La4Al5Si3H4 (Pmm2) / r2SCAN / volume per atom: 17.7 Å³ per atom